DFT results

Within r²SCAN, beta-V2Cu2O7 in C2/c is found to have a distance to the next valence band of its spin of 0.00 eV.

Sc4AsS3 in Cmmm was studied in r²SCAN, where its bulk modulus equals 101 GPa.

tetragonal Pd2GdSi2 in I4/mmm was studied in r²SCAN, where its formation energy equals -0.95 eV/atom.

Within r2SCAN+rVV10, orthorhombic Al5Sb3Po3 in Pmm2 is found to have an electron density of states mass of 0.20 m_e, an effective density of conduction states at 300 K of 2.3e+18 per cm³, a distance to the next conduction band of 0.22 eV, a hole mass of 0.45 m_e, a hole density of states mass of 1.2 m_e and an effective density of valence states at 300 K of 3.2e+19 per cm³.

Within r2SCAN+U, monoclinic Ga2MnAc3O9 in C2/m is found to have a mean spins with what they induce (Mn) of 4 μB.

rhombohedral Ru3Nb3Ta2 in R3m was studied in r²SCAN, where its reflectance (450 nm) equals 62 %, its reflectance (550 nm) equals 63 %, its reflectance (633 nm) equals 63 % and its reflectance (650 nm) equals 63 %.

Within r²SCAN, trigonal CdMg2K3H9 in P-3m1 is found to have an energy above hull of 28 meV/atom, a cohesive energy of 2.14 eV/atom and a density of 2.43 g/cm³.

orthorhombic NbCs2AtBr5 in Fmm2 was studied in r2SCAN+rVV10, where its electron density of states mass equals 2.3 m_e, its effective density of conduction states at 300 K equals 8.8e+19 per cm³, its distance to the next conduction band of its spin equals 0.11 eV, its hole mass equals 12 m_e, its hole density of states mass equals 10 m_e and its effective density of valence states at 300 K equals 7.9e+20 per cm³.

Within HSE, Cs3RbF4 in I4/mmm is found to have a calculated least direct gap of 7.26 eV and a calculated band gap with spin-orbit coupling of 7.16 eV.

tetragonal LaLiOTe in P4/nmm was studied in r²SCAN, where its electron density of states mass equals 3.3 m_e, its effective density of conduction states at 300 K equals 1.5e+20 per cm³, its distance to the next conduction band equals 0.00 eV, its hole mass equals 0.59 m_e, its hole density of states mass equals 3.2 m_e and its effective density of valence states at 300 K equals 1.5e+20 per cm³.

Li3Ag2SnBr8 in R3m was studied in r2SCAN+rVV10, where its states at Fermi level with spin-orbit coupling equals 0.18 per eV per atom.

orthorhombic Nb4TiB6 in Cmmm was studied in r²SCAN, where its field gradient Vzz (Ti) equals -2.22 ×10²¹ V/m², its field gradient's asymmetry (Ti) equals 0.72, its quadrupole coupling size (Ti) equals 13.3 MHz and its highest NQR line (Ti) equals 2.69 MHz.

Within r²SCAN, orthorhombic RuMgSc in Cmcm is found to have a resistivity times mean free path along worst axis of 18.4 ×10⁻¹⁶ Ω m².

Within r²SCAN, CaHf2Pd3 in P4/mmm is found to have a field gradient Vzz (Ca) of -3.24 ×10²¹ V/m², a field gradient's asymmetry (Ca) of 0.00, a quadrupole coupling size (Ca) of 3.20 MHz, a highest NQR line (Ca) of 0.685 MHz, a field gradient Vzz (Hf) of 6.28 ×10²¹ V/m² and a field gradient's asymmetry (Hf) of 0.00.

Within r2SCAN+U, tetragonal ScGeMoO6 in P4_2nm is found to have a mean Bader charge (Sc) of 2.14 e, a mean Bader charge (Ge) of 2.56 e, a mean Bader charge (Mo) of 2.70 e and a mean Bader charge (O) of -1.23 e.

Within r²SCAN, tetragonal Nb5Ta4Ti in P4/mmm is found to have an elastic constant (C11) of 241 GPa, an elastic constant (C12) of 137 GPa, an elastic constant (C13) of 139 GPa, an elastic constant (C33) of 238 GPa, an elastic constant (C44) of 34.9 GPa and an elastic constant (C66) of 42.1 GPa.

cubic InPdLa4 in F-43m was studied in r²SCAN, where its elastic constant (C11) equals 67.9 GPa, its elastic constant (C12) equals 34.7 GPa and its elastic constant (C44) equals 15.6 GPa.

Within r²SCAN, rhombohedral Ga4Pd2RhLa in R-3m is found to have an interband ε2 (0.5 eV) of 32, an interband ε2 (0.75 eV) of 53, an interband ε2 (1 eV) of 43, an interband ε2 (1.25 eV) of 20, an interband ε2 (1.5 eV) of 19 and an interband ε2 (2 eV) of 14.

Within r2SCAN+rVV10, monoclinic C6H6NO6PZn in P2_1/m is found to have a hole density of states mass of 5.3 m_e, an effective density of valence states at 300 K of 3.1e+20 per cm³ and a distance to the next valence band of 0.00 eV.

Within r²SCAN, monoclinic C5H5BClNO2 in P2_1/c is found to have a r2SCAN gap without the coupling of 4.13 eV.

Mg2VI6 in P-31m was studied in r2SCAN+U+rVV10, where its hole mass (in the ab plane) equals 4.4 m_e and its hole mass (along c) equals 8.1 m_e.

RbRa2AtO6 in R-3 was studied in r²SCAN, where its energy above hull equals 0.0 meV/atom, its density equals 7.40 g/cm³ and its formation energy with spin-orbit coupling equals -1.621 eV/atom.

monoclinic C14H14N4O4Zn in Cc was studied in r2SCAN+rVV10, where its electron mass (at 9° from c) equals 1.4 m_e, its electron mass (at 9° from the normal to the bc plane) equals 3.2 m_e and its electron mass (along b) equals 4.1 m_e.

brannerite Ti2UO6 was studied in r2SCAN+U, where its effective density of valence states at 300 K equals 5.6e+20 per cm³, its distance to the next valence band of its spin equals 0.19 eV and its distance to the valence top of the other spin equals 2.37 eV.

orthorhombic SrGeO2S in Cmcm was studied in r²SCAN, where its formation energy equals -2.04 eV/atom.

orthorhombic Zn3Ag4Y2 in Fmmm was studied in r²SCAN (remark: elastically unstable), where its elastic constant (C11) equals 157 GPa, its elastic constant (C12) equals 57.1 GPa, its elastic constant (C13) equals 49.9 GPa, its elastic constant (C22) equals 155 GPa, its elastic constant (C23) equals 65.7 GPa and its elastic constant (C33) equals 155 GPa.

tetragonal Al4Au3MgY2 in P-4m2 was studied in r²SCAN, where its mean Bader basin volume (Y) equals 16.8 Å³, its mean Bader basin volume (Mg) equals 6.3 Å³, its mean Bader basin volume (Au) equals 35.8 Å³ and its mean Bader basin volume (Al) equals 12.7 Å³.

trigonal Ag2Te in P-3m1 was studied in HSE, where its calculated band gap equals 0.49 eV. Experimentally, Ag2Te (P21/c) has a band gap of 0.03 eV (p-type sample, from transport analysis assuming acoustic phonon scattering (r = 0)).

Within HSE, Ta4MoSe9S in R3m is found to have a calculated band gap of 0.00 eV.

Within r²SCAN, rhombohedral UPa3Li3Se8 in R-3m is found to have a sizes of spin moments (with spin-orbit coupling, Pa) of 1.14 μB, a sizes of spin moments (with spin-orbit coupling, U) of 2.38 μB and a net spin moment (with spin-orbit coupling) of 7.66 μB per formula unit.

Within r2SCAN+U, monoclinic CuSO4·3H2O in Cc is found to have an electrons per atom (filled shells, Cu 3d) of 9.2, a band centre from the valence band top (filled shells, Cu 3d) of -3.17 eV, an electrons per atom (filled shells, H 1s) of 0.4, a band centre from the valence band top (filled shells, H 1s) of -7.37 eV, an electrons per atom (filled shells, S 3p) of 1.2 and a band centre from the valence band top (filled shells, S 3p) of -6.03 eV.

Within r2SCAN+rVV10, triclinic C22H16N2O12 in P-1 is found to have a formation energy of -0.49 eV/atom.